First-principles data

* Cd2SnGeAs4 (space group Ama2): MACE-MPA-0 (machine-learned potential) enthalpy of formation -0.07 eV atom⁻¹
* Ti2V3Rh (space group R-3m): HSE enthalpy of formation -0.36 eV atom⁻¹